Computed values

Compound  Symmetry  Method  Result
NaZn2(HPO4)(PO4)  P-1  r2SCAN meta-GGA  sodium electric field gradient (Vzz) -0.46 ×10²¹ V/m²; η of the EFG at Na 0.15; modulus of the sodium nuclear quadrupole coupling e²Qq/h 1.16 MHz; max. NQR freq. (Na) 0.581 MHz; hydrogen electric field gradient (Vzz) 2.84 ×10²¹ V/m²; η of the EFG at H 0.13
tetragonal Sc2CuZn  #123  r2SCAN meta-GGA  average Bader charge of Sc 1.48 e; average Bader charge of Cu -1.58 e; average Bader charge of Zn -1.38 e
rhombohedral Sr2RuIrO6  #148  r2SCAN shifted to the HSE06 gap  calculated absorption onset energy minus bandgap 0.17 eV; direct absorption edge (α = 10 μm⁻¹) 0.90 eV; optical absorption coefficient for vertical transitions at a wavelength of 589 nm 27 per μm; ideal solar conversion efficiency of a 0.5 micron thick PV cell without phonon-assisted absorption 19.2 %
tetragonal YPd9Sn2  #123  r2SCAN meta-GGA  shear modulus μ 60.4 GPa; E-modulus 160 GPa; Poisson's ratio ν 0.33; crystal density 10.8 g/cm^3; bulk modulus B 156 GPa; universal anisotropy 0.35
tetragonal Ba3SrB24  #123  r2SCAN meta-GGA  volume-specific absorption cross-section σ_abs/V of a small sphere in H₂O (400–700 nm) 5.0 μm²/μm³; volume-specific absorption cross-section σ_abs/V of a small sphere in H₂O (700–1350 nm) 0.10 μm²/μm³
olivine-type Mg2GeS4  -  r2SCAN meta-GGA  germanium electric field gradient (Vzz) -2.01 ×10²¹ V/m²; η of the EFG at Ge 0.44; modulus of the germanium nuclear quadrupole coupling e²Qq/h 9.51 MHz; max. NQR freq. (Ge) 1.56 MHz
C9H3N3  P21  r2SCAN+rVV10  energy separation between the two highest valence bands 0.00 eV
tetragonal MgCoCr4O8  #119  r2SCAN+U  net magnetic moment μ 0.00 μB per atom
monoclinic Mn2PtAu4  #12  r2SCAN meta-GGA  manganese electric field gradient (Vzz) -1.03 ×10²¹ V/m²; η of the EFG at Mn 0.80; modulus of the manganese nuclear quadrupole coupling e²Qq/h 8.21 MHz; max. NQR freq. (Mn) 2.25 MHz
monoclinic Ba6MgIn3  #11  r2SCAN meta-GGA  formation energy -0.34 eV atom⁻¹
Rb3Li2UBr9  P-3m1  r2SCAN+U  hole effective mass in the ab plane 2.8 m0; effective mass of holes in the c direction 7.3 m0
monoclinic Rb2K3RuO6  #12  r2SCAN meta-GGA  net magnetic moment μ 0.00 μB per atom